1. V_O containing one H in a-InGaZnO4, q = 0, d(H–Ga) = 1.59 Å, d(H–Zn) = 1.88 Å, d_min(H···O) = 2.64 Å: r²SCAN (remark: a learned potential made the glass) Bader charge on H -0.43 e
2. an O vacancy holding one H in amorphous In-Ga oxide (In:Ga = 3:1), charge 0, with H bonded to In at 1.87 Å, In at 1.92 Å, and 2.31 Å from the nearest O: r²SCAN (remark: a learned potential made the glass) Bader charge on H -0.42 e
3. interstitial H in amorphous In-Zn oxide (In:Zn = 1:5), charge 0, with H bonded to Zn at 1.67 Å, Zn at 1.72 Å, and 2.33 Å from the nearest O: r²SCAN (remark: a learned potential made the glass) Bader charge on H -0.23 e
4. silicon carbide (P63mc), cleavage fracture along a (0001) sheet of H_i defects, 4H polytype, 12.2 H per nm² or 1 per primitive cell of the plane, neutral cell, cut between atomic planes 1.89 Å apart, with Si outermost on one side and C on the other, with H on the relaxed surface after cleaving, on the side cut with C outermost: r²SCAN Bader charge on H 0.01 e, nearest H–C separation 1.101 Å, z(H) − z(topmost host atom) 1.10 Å, H site moment, m(H) 0.00 Bohr magnetons
5. diniobium nitride (P-31m), H(i) defect, another low-lying interstitial site, hydrogen adjacent to 6 niobium and 2 nitrogen atoms, 2.17 Å from the nearest niobium position in the perfect crystal: r²SCAN Bader charge on H -0.63 e, V_Bader(H) 4.6 Å^3
6. molybdenum monocarbide (P-6m2), H diffusing interstitially, highest saddle point for 3D diffusion, H coordinated by 1 C, host C displaced from lattice sites: r²SCAN Bader charge on H -0.25 e, V_Bader(H) 2.4 Å^3
7. O vacancy with one H inside, in amorphous GaZnO (cation ratio Ga:Zn = 1:5), q = 0, d(H–Ga) = 1.58 Å, d(H–Zn) = 1.76 Å, d_min(H···O) = 2.44 Å: r²SCAN (remark: a learned potential made the glass) Bader charge on H -0.45 e
8. aluminum (Fm-3m), H at a vacancy trap site, H coordinated by 3 Al: r²SCAN Bader charge on H -0.98 e, V_Bader(H) 8.9 Å^3
9. interstitial H in amorphous In-Ga-Zn oxide (In:Ga:Zn = 1:3:6), charge 0, with H bonded to Zn at 1.81 Å, and 2.33 Å from the nearest O: r²SCAN (remark: a learned potential made the glass) Bader charge on H -0.10 e
10. silicon (Fd-3m), cleavage fracture along a (111) sheet of H_i defects, H sheet density 7.8 nm⁻² (1 per primitive in-plane cell), no net charge, cleaved between atomic layers 2.36 Å apart, then relaxed with H on the surface: r²SCAN Bader charge on H -0.63 e, nearest H–Si separation 1.493 Å, z(H) − z(topmost host atom) 1.49 Å, H site moment, m(H) 0.00 Bohr magnetons
11. additional H atom in a-Ta2N, saddle point that sets the percolation threshold energy in one cell, nearby Ta at 1.82, 1.83 and 1.87 Å: r²SCAN (remark: a learned potential made the glass) H Bader charge -0.67 e, partial atomic volume Ω_H (rough estimate) 2.9 Å^3, maximum host-atom displacement (Ta atom) 0.10 Å
12. titanium disilicide (Cmcm), H(i) defect, another low-lying interstitial site, hydrogen adjacent to 2 silicon and 3 titanium atoms, 1.77 Å from the nearest silicon position in the perfect crystal: r²SCAN Bader charge on H -0.61 e, V_Bader(H) 4.5 Å^3
13. an O vacancy holding one H in amorphous In-Ga-Zn oxide (In:Ga:Zn = 1:3:2), charge 0, with H bonded to Zn at 1.60 Å, Ga at 1.95 Å, and 2.46 Å from the nearest O: r²SCAN (remark: a learned potential made the glass) Bader charge on H -0.46 e
14. O vacancy with one H inside, in amorphous GaZnO (cation ratio Ga:Zn = 5:1), charge state 0, H bonded to two Ga atoms (1.57 and 2.08 Å), closest O 2.52 Å away from H: r²SCAN (remark: a learned potential made the glass) Bader charge on H -0.41 e
15. O vacancy with one H inside, in amorphous InGaO (cation ratio In:Ga = 1:2), charge state 0, H bonded to two Ga atoms (1.54 and 1.94 Å), closest O 2.34 Å away from H: r²SCAN (remark: a learned potential made the glass) Bader charge on H -0.40 e
16. niobium trialuminide (I4/mmm), H(i) defect, H at its preferred site, with 1 Nb and 4 Al in its coordination shell: r²SCAN Bader charge on H -1.22 e, V_Bader(H) 7.5 Å^3
17. molybdenum (Im-3m), cleavage fracture along a (110) sheet of H_i defects, Γ_H = 3.56 nm⁻² (1 per 4 primitive 2D cells), cell charge q = 0, cleavage between atomic planes spaced by 2.23 Å, pre-cleavage state with H in the host: r²SCAN Bader charge on H -0.55 e, nearest H–Mo separation 1.828 Å, dilation normal to the plane of the sheet 0.07 Å
18. RhAl (Pm-3m), interstitial H, most stable site, H next to 2 Rh: r²SCAN Bader charge on H -0.38 e, V_Bader(H) 3.6 Å^3
19. O vacancy with one H inside, in amorphous GaZnO (cation ratio Ga:Zn = 2:1), q = 0, d(H–Ga) = 1.63 Å, d(H–Zn) = 1.74 Å, d_min(H···O) = 2.62 Å: r²SCAN (remark: a learned potential made the glass) Bader charge on H -0.42 e
20. O vacancy with one H inside, in amorphous InGaO (cation ratio In:Ga = 1:5), q = 0, d(H–Ga) = 1.72 Å, d(H–In) = 1.84 Å, d_min(H···O) = 2.38 Å: r²SCAN (remark: a learned potential made the glass) Bader charge on H -0.43 e
21. niobium monocarbide (Fm-3m), H diffusing interstitially, highest saddle point along the three-dimensional migration path, H adjacent to 4 C and 3 Nb: r²SCAN Bader charge on H -0.28 e, V_Bader(H) 2.8 Å^3
22. additional H atom in a-TiN, in one cell, at the highest saddle of the easiest endless path, with nearby atoms N 1.31, N 1.37, Ti 2.07, Ti 2.13, Ti 2.36, Ti 2.54, Ti 2.58 Å away: r²SCAN (remark: a learned potential made the glass) H Bader charge 0.39 e, partial atomic volume Ω_H (rough estimate) 1.9 Å^3, maximum host-atom displacement (N atom) 0.51 Å
23. molybdenum phosphide (P-6m2), H diffusing interstitially, highest-lying saddle-point configuration for hydrogen migration in the [001] direction, with 2 P and 2 Mo beside the migrating atom: r²SCAN Bader charge on H -0.13 e, V_Bader(H) 2.8 Å^3
24. tantalum nitride (P-62m), one H atom captured by the Ta monovacancy, lowest-energy Ta site, H coordinated by 3 Ta and 6 N: r²SCAN Bader charge on H -0.45 e, V_Bader(H) 4.7 Å^3
25. aluminum nitride (P63mc), cleavage fracture along a (10-10) sheet of H_i defects, WZ phase, H coverage of the plane 12.95 nm⁻² = 2 per 1×1 surface cell, cell charge q = 0, interlayer distance at the cut 1.79 Å, both faces Al–N terminated, relaxed H-decorated surface after cleavage: r²SCAN lower of the 2 distinct H Bader charges -0.74 e, net Bader charge of hydrogen, the higher of its 2 different values 0.42 e, nearest H–N separation 1.024 Å, lower of the 2 distinct heights h_H of hydrogen over the uppermost host-lattice atom 0.86 Å, greater of the 2 distinct heights of hydrogen above the outermost atom of the host 1.52 Å, nearest H–Al separation 1.592 Å
26. an O vacancy holding one H in amorphous In-Ga-Zn oxide (In:Ga:Zn = 3:1:2), charge 0, with H bonded to In at 1.79 Å, Zn at 2.12 Å, and 2.37 Å from the nearest O: r²SCAN (remark: a learned potential made the glass) Bader charge on H -0.40 e
27. O vacancy filled by one H in amorphous In-Ga-Zn oxide, In:Ga:Zn atomic ratio 5:1:3, defect charge 0, In–H bond of 1.85 Å, H to nearest O 2.59 Å: r²SCAN (remark: a learned potential made the glass) Bader charge on H -0.45 e
28. interstitial H in amorphous In-Ga-Zn-O with an In:Ga:Zn atomic ratio of 3:1:1, q = 0, d(H–Zn) = 1.72 Å, d(H–In) = 1.89 Å, d_min(H···O) = 2.49 Å: r²SCAN (remark: a learned potential made the glass) Bader charge on H -0.28 e
29. AlNTi2 (P63/mmc), one H atom captured by the Ti monovacancy, H with 1 Al and 2 Ti neighbors: r²SCAN Bader charge on H -0.81 e, V_Bader(H) 7.5 Å^3
30. O vacancy filled by one H in amorphous In-Ga-Zn oxide, In:Ga:Zn atomic ratio 2:1:1, q = 0, d(H–Zn) = 1.67 Å, d(H–In) = 1.83 Å, d_min(H···O) = 2.32 Å: r²SCAN (remark: a learned potential made the glass) Bader charge on H -0.46 e
31. interstitial H in amorphous In-Ga-Zn-O with an In:Ga:Zn atomic ratio of 1:2:1, defect charge 0, Zn–H bond of 1.60 Å, H to nearest O 2.30 Å: r²SCAN (remark: a learned potential made the glass) Bader charge on H -0.13 e
32. interstitial H in amorphous In-Ga-Zn oxide (In:Ga:Zn = 2:1:2), charge 0, with H bonded to Zn at 1.69 Å, In at 2.04 Å, and 2.35 Å from the nearest O: r²SCAN (remark: a learned potential made the glass) Bader charge on H -0.25 e